Calculated properties

MS-PBEl predicts that tetragonal ScB4N5 (I-4) has an atomic volume of 7.3 Å³ per atom.

vdW-DF gives trigonal SnSiO4 (P312) (P312 order with 88% unlike pairs) (remark: doubtful: it includes the strain energy of another functional's geometry) a total energy with respect to the P63-ordered phase of -2.368 meV per atom.

r²SCAN gives tetragonal HfVO4 (P4/nmm) a N(E) within ~0.4 eV of E_F of 0.207 states/eV per atom, a spin polarization ratio near the Fermi energy of 98.07 % and a maximum atom-resolved spin moment of 1.116 Bohr magnetons.

r²SCAN predicts that monoclinic Sr2CaCl6 (C2/m) has a calculated E_g (direct) of 5.239 eV.